DFT results

Within revTPSS, GaAl2B2N5 [Imm2] (remark: doubtful) is found to have a hole effective mass (harmonic mean over directions) of 0.675 m_0.
Within GGA-PBEsol, Ba3Zr2PbO9 [P-3m1] (remark: doubtful) is found to have a hole effective mass (harmonic mean over directions) of 1.200 m_0.